Simulation summary

monoclinic WMoS2Te2 in Cm, nanosheet, number of layers: 1; r2SCAN+D3(BJ); electron affinity: 3.98 eV
trigonal InScN2 in P3m1, (11-20) slab, film thickness 3.5 Å; PBE; electron affinity: 2.90 eV
hexagonal indium(II) sulfide in P6_3/mmc, nanosheet, 4L; PBE+D3(BJ); electron affinity: 4.81 eV
hexagonal trisodium antimonide, (0001) slab, film thickness 19.1 Å; SCAN; electron affinity: 1.93 eV; vs measured: Na3Sb (P63/mmc): electron affinity 2.1 eV
Sn2S3Se in Imm2, (110) surface, 5.2 Å film; HSE06@PBE; electron affinity: 4.36 eV
orthorhombic TiVO4 in Cmmm, (010) slab, film thickness 6.6 Å; PBE; electron affinity: 5.23 eV
α-gallia in R-3c, (0001) slab, film thickness 9.0 Å; PBEsol; electron affinity: 4.07 eV; vs measured: Ga2O3 (C2/m): electron affinity 4 eV
hexagonal Cs2TiPCl in P-6m2, (11-20) slab, film thickness 6.4 Å; PBEsol; electron affinity: 2.62 eV
rhombohedral elemental antimony in R-3m, (11-20) slab, film thickness 6.6 Å; LDA; electron affinity: 4.44 eV
TiSnS4 in Imma, (110) surface, 12.5 Å film; PBEsol; electron affinity: 5.57 eV
rhombohedral In5NP2As2 in R3m, (11-20) slab, film thickness 6.2 Å; PBE; electron affinity: 4.39 eV
rhombohedral ScNbC2 in R-3m, (10-10) slab, film thickness 3.7 Å; PBE; electron affinity: 3.36 eV